DFT results

With PET-OMat-S (machine-learned potential), we obtain for B-site Al (site 2 of 2) in LuCa4B3O10 (space group No. 8) (1 in 6) an energy of substitution of 0.4 eV.
Calculations on AlMgNO (space group No. 29) with DFT-r2SCAN yield a ΔE_f of -2.2 eV atom⁻¹.
Calculations on the (101) surface of MoRu3Si2 (space group P4/mmm) (11.0 Å film) with r2SCAN+rVV10 yield an average DOS within approximately ±0.2 eV of the Fermi level of 0.563 states/eV per atom.
Calculations on a (11-20)-oriented Al4P3As surface (space group No. 156) (5.8 Å film) with DFT (LDA) yield an ionization potential of 5.8 eV.